TiWMoCr in F-43m / DFT (r2SCAN) / Bader volume averaged over Ti sites 9.8 Å^3 / Bader volume averaged over W sites 19.4 Å^3 / Bader volume averaged over Mo sites 17.6 Å^3 / Bader volume averaged over Cr sites 12.9 Å^3